| crystal | space group | system | functional | result |
|---|---|---|---|---|
| CrMoPt4 | No. 123 | - | PBEsol+DMFT | largest screened d-shell local moment in the paramagnetic phase 1.431 Bohr magnetons; maximum short-time (τ = 0) d-shell moment 2.505 Bohr magnetons; quasiparticle mass enhancement factor m*/mb 1.746 |
| MoGeSi | No. 22 | - | PBEsol+DMFT | largest screened d-shell local moment in the paramagnetic phase 0.054 Bohr magnetons; maximum short-time (τ = 0) d-shell moment 1.713 Bohr magnetons; quasiparticle mass enhancement factor m*/mb 1.070 |
| FeCo2NiN | P4/mmm | on the lattice of FeCo2PdN | PBEsol+DMFT | largest screened d-shell local moment in the paramagnetic phase 2.372 Bohr magnetons; maximum short-time (τ = 0) d-shell moment 2.665 Bohr magnetons |
| BaCaMo4O8 | No. 38 | uniaxial strain ∥ [001]: +1.2% | PBEsol+DMFT | largest screened d-shell local moment in the paramagnetic phase 0.751 Bohr magnetons; maximum short-time (τ = 0) d-shell moment 1.728 Bohr magnetons; quasiparticle mass enhancement factor m*/mb 2.780 |
| HfZrTiTe6 | No. 156 | - | PBEsol+DMFT | largest screened d-shell local moment in the paramagnetic phase 0.121 Bohr magnetons; maximum short-time (τ = 0) d-shell moment 1.519 Bohr magnetons; quasiparticle mass enhancement factor m*/mb 1.083 |
| CuScBiCrO6 | No. 8 | - | PBEsol+DMFT | largest screened d-shell local moment in the paramagnetic phase 2.142 Bohr magnetons; maximum short-time (τ = 0) d-shell moment 2.498 Bohr magnetons |
| V2S | No. 129 | - | PBEsol+DMFT | largest screened d-shell local moment in the paramagnetic phase 0.209 Bohr magnetons; maximum short-time (τ = 0) d-shell moment 1.862 Bohr magnetons; quasiparticle mass enhancement factor m*/mb 1.286 |
| Hf3VC4 | No. 139 | - | PBEsol+DMFT | largest screened d-shell local moment in the paramagnetic phase 0.220 Bohr magnetons; maximum short-time (τ = 0) d-shell moment 1.754 Bohr magnetons; quasiparticle mass enhancement factor m*/mb 1.139 |